transition-state theory on rev-vdW-DF2//r2SCAN+rVV10 run on bare Ru(0001) surface, bis(ethylcyclopentadienyl)ruthenium adsorbed on a full inhibitor layer of hexafluoroacetylacetone (enol) (bound by Hhfac → C5HO2F6* + ½ H2; 2.5 per nm²), less one molecule per cell,, 1.57 nm² supercell, gas pressure 10 Pa (remark: not checked against measurements; with estimated vibrations) finished: log10 of the equilibrium fractional coverage by the intact molecule, ignoring reactions (250 °C) = -2.6
transition-state theory on rev-vdW-DF2//r2SCAN+rVV10 run on amorphous SiO2 with 4.1 OH per nm², Ge2H6 adsorbed, 1.45 nm² cell, gas at 10 Pa (remark: not checked against measurements; one patch of a glass that a learned potential made; the slab has a lower form) finished: log10 of the equilibrium fractional coverage by the intact molecule, ignoring reactions (250 °C) = -7.5
transition-state theory on r2SCAN+rVV10 run on amorphous Si3N4 with 4.3 NH2 and 4.3 NH per nm², RuO4 adsorbed on a full inhibitor layer of butanal (bound by butanal → C4H8O*; 0.9 per nm²), 1.16 nm² cell, gas at 10 Pa (remark: not checked against measurements; one patch of a glass that a learned potential made; the slab has a lower form; with estimated vibrations) finished: log10 of the equilibrium fractional coverage by the intact molecule, ignoring reactions (250 °C) = -4.6
transition-state theory on optB88-vdW//r2SCAN+rVV10 run on bare Cu(111), HfI4 adsorbed on a full inhibitor layer of pyridine (bound by pyridine → C5H4N* + ½ H2; 4.7 per nm²), 1.48 nm² cell, gas at 10 Pa (remark: not checked against measurements; with estimated vibrations) finished: log10 of the equilibrium fractional coverage by the intact molecule, ignoring reactions (250 °C) = -7.5
transition-state theory on rev-vdW-DF2//r2SCAN+rVV10 run on bare W(110), tricarbonyl(trimethylenemethane)ruthenium adsorbed on a full inhibitor layer of (dimethylamino)trimethylsilane (bound by SiMe3(NMe2) → SiC5H14N* + ½ H2; 2.0 per nm²), 1.48 nm² cell, gas at 10 Pa (remark: not checked against measurements; it binds more strongly between the inhibitors; with estimated vibrations) finished: log10 of the equilibrium fractional coverage by the intact molecule, ignoring reactions (250 °C) = -11.7
transition-state theory on optB88-vdW//r2SCAN+rVV10 run on bare Mo(110) surface, trimethylindium adsorbed on a full inhibitor layer of butanethiol (bound by BuSH → C4H9S* + ½ H2; 5.9 per nm²), less one molecule per cell,, 1.54 nm² supercell, gas pressure 10 Pa (remark: not checked against measurements; with estimated vibrations) finished: log10 of the equilibrium fractional coverage by the intact molecule, ignoring reactions (250 °C) = -7.5
transition-state theory on r2SCAN+rVV10 run on clean TiN(100) surface, bis(ethylcyclopentadienyl)ruthenium adsorbed on a full inhibitor layer of thiophene (bound by thiophene → C4H3S* + ½ H2; 3.9 per nm²), 1.78 nm² supercell, gas pressure 10 Pa (remark: not checked against measurements; with estimated vibrations) finished: log10 of the equilibrium fractional coverage by the intact molecule, ignoring reactions (250 °C) = -6.7